First-principles data

Compound & Space group & Case & Functional & Result \\
\hline
orthorhombic FeNi₃B₂ & Fmm2 & (100) biaxial strain, ε = +0.75% & PET-OMat-S (machine-learned potential) & cell volume per atom 8.9 Å³ per atom \\
monoclinic Zn₄S₃Se & Pm & - & DFT (PBEsol) & cell volume per atom 20.0 Å³ per atom \\
monoclinic In₄Te₅O & Cm & - & r2SCAN meta-GGA & density ρ 5.176 g/cm^3; ⟨d_NN⟩ 2.546 Å; unit-cell edge length a 7.735 Å; b 12.84 Å; c 7.676 Å; β (conventional cell) 110.5 degrees \\
hexagonal LuIn₂GaO₆ & P6̄m2 & - & DFT (PBEsol) & electron effective mass m* 0.20 m_0 \\